Simulation summary

r²SCAN+rVV10 shifted to the HSE06 gap gives the rubidium zinc bromide RbZnBr3 [Cmc21] a lowest photon energy with direct absorption coefficient α_dir ≥ 1 μm⁻¹ of 4.87 eV, a theoretical E_onset − Eg of 0.06 eV, a lowest photon energy with direct absorption coefficient α_dir ≥ 10 μm⁻¹ of 5.49 eV, an α at 589 nm (direct transitions only) of 0.00 per μm and a maximum theoretical PV efficiency for a 0.5-micrometer-thick absorber (direct absorption only) of 0.0 %.

r²SCAN+rVV10 shifted to the HSE06 gap predicts that Rb2HfCl4F2 [C2/m] has a lowest photon energy with direct absorption coefficient α_dir ≥ 1 μm⁻¹ of 5.89 eV, a theoretical E_onset − Eg of 0.21 eV, a lowest photon energy with direct absorption coefficient α_dir ≥ 10 μm⁻¹ of 5.98 eV, an α at 589 nm (direct transitions only) of 0.00 per μm and a maximum theoretical PV efficiency for a 0.5-micrometer-thick absorber (direct absorption only) of 0.0 %.